Sr3AgIn (Cmcm) by PBEsol → B0 24 GPa
Sb6S3Se2Te4 (No. 8), 2D sheet, 1L by PET-OMAD-S+D3(BJ) (machine-learned potential) → cleavage energy 0.66 J/m^2
Nb3WMn8 (No. 156) by r2SCAN → DOS within ~0.4 eV of EF 1.353 states/eV per atom
(110) Ta5Mo surface (No. 123), t_film = 9.2 Å by EAM (force field) → surface energy 2.02 J/m^2
Ag2GeS2Te (Imm2), (100) surface, 6.2 Å film by r2SCAN → calculated direct band gap 1.116 eV
Pt5TlAs (No. 123), neutral Tl vacancy (VTl), 28-atom supercell, referenced to the pure elements by LAK (remark: doubtful: it includes the strain energy of another functional's geometry) → E_f 0.21 eV
Rb4RhO4 (C2/m) by MACE-MPA-0 (machine-learned potential) → V/N 22.4 Å³ per atom
Cd4MnSe4Te (No. 82), neutral Se vacancy (VSe), simulation box of 30 atoms by r2SCAN+rVV10 → total spin magnetic moment of the cell 15 μB, largest local magnetic moment (spin contribution) 4.510 μB
melilite-type Be2Y2SiO7, neutral Y self-interstitial (Y_i), simulation box of 48 atoms by HISS → calculated largest Eg near the Fermi energy 5.020 eV, calculated energy gap between occupied and unoccupied states 1.191 eV, total spin magnetic moment of the cell 1 μB, largest local magnetic moment (spin contribution) 0.299 μB
Hf3Au5 (No. 123) by LDA → DOS within ~0.4 eV of EF 0.539 states/eV per atom
KAg2AlF6 (No. 148), Cs substitutional on K (CsK), 1 in every 4 substituted by PET-OMat-S (machine-learned potential) → substitution energy E_sub 0.35 eV
WFe2Ni (P4/mmm), Co substituting for Fe, 1 in 16 by r2SCAN (remark: doubtful) → cell length a 3.609 Å, c 3.645 Å, average distance from the dopant site to its 12 nearest neighbors 2.561 Å, lattice volume change on a per-atom basis 0.114 %
Mo2STe3 (Pm) by r2SCAN+rVV10 → E_form -0.46 eV/atom
(001) ZrInSn surface (No. 63), t_film = 4.2 Å by HSE06 → calculated bandgap 0.00 eV
BaPtAl6 (No. 123), neutral Al vacancy (VAl) (9-fold site), 32-atom supercell, referenced to the pure elements by r2SCAN → E_f 2.14 eV
Ti5As2S (No. 55), Se substitutional on S (SeS), 1 in every 4 substituted by r2SCAN → DOS within ~0.4 eV of EF 0.694 states/eV per atom
(11-20) VTlF2 surface (No. 166), t_film = 4.9 Å by r2SCAN → work function φ 3.18 eV
(11-20) LaTaSi3 surface (No. 194), t_film = 9.3 Å by r2SCAN → work function φ 4.33 eV
Si7C (No. 8), B substitutional on C (BC) (site 1 of 2), doped with 16.7% boron by r2SCAN → DOS within ~0.4 eV of EF 0.085 states/eV per atom
Y4SiAs2Se (No. 119), Sb substitutional on As (SbAs) (site 2 of 2), 1 in every 8 substituted by mBEEF → DOS within ~0.4 eV of EF 0.142 states/eV per atom
TiPd5Si (P4/mmm) by PBEsol → DOS within ~0.4 eV of EF 0.537 states/eV per atom
Ti2V11 (No. 166), neutral Ti vacancy (Vac_Ti), simulation box of 52 atoms by HSEsol → DOS within ~0.4 eV of EF 0.854 states/eV per atom
Pd5Cu3 (Cmmm), neutral Pd vacancy (site 3 of 3), 32-atom cell by r2SCAN → average nearest-neighbor outward relaxation at the defect site -0.057 Å, displacement d_max of the most displaced host atom 0.094 Å
(100) AlHfNbO6 surface (No. 102), t_film = 7.0 Å by HISS+SOC → calculated bandgap 4.87 eV
Y2Ni2Te (No. 187) by PBEsol → DOS within ~0.4 eV of EF 0.864 states/eV per atom
RhNi2Al3 (No. 123) by PBEsol → V/N 12.2 Å³ per atom
Y2AgZn4Al3 (No. 21) by r2SCAN+rVV10 (remark: doubtful) → DOS within ~0.4 eV of EF 0.352 states/eV per atom
Be12Pd (I4/mmm), Ag substituting for Pd, 1 in 4 by HSE06 → substitution energy E_sub 2.65 eV
(11-20) Mn4AuC2As surface (No. 187), t_film = 7.4 Å by HSE06 → work function φ 4.39 eV
(100) Ti5Sn surface (No. 65), t_film = 4.0 Å by SOGGA (remark: doubtful: it includes the strain energy of another functional's geometry) → surface energy 1.88 J/m^2
In3BiSb2S6 (No. 8) by LDA → V/N 24.3 Å³ per atom
VZrCN (No. 166), neutral antisite Zr on the vanadium sublattice (Zr_V), simulation box of 32 atoms by HSE06 → DOS within ~0.4 eV of EF 0.287 states/eV per atom